r²SCAN run on CoRuMgSi (F-43m), neutral Co antisite on the Ru site, 32-atom cell finished: electronic DOS in a window of about ±0.4 eV centered on the Fermi energy = 0.451 states/eV per atom
r²SCAN run on ZrCrCN (R3m) (remark: not the ground state) finished: electronic DOS in a window of about ±0.4 eV centered on the Fermi energy = 0.273 states/eV per atom, spin polarization around the Fermi energy = 57.54 %, highest spin moment of any atom = 2.521 Bohr magnetons
r²SCAN run on AlInMg (I4mm), neutral In antisite on the Mg site, 27-atom cell finished: electronic DOS in a window of about ±0.4 eV centered on the Fermi energy = 0.424 states/eV per atom
r²SCAN run on Au2Pd2Ca7 (Imm2) finished: electronic DOS in a window of about ±0.4 eV centered on the Fermi energy = 0.509 states/eV per atom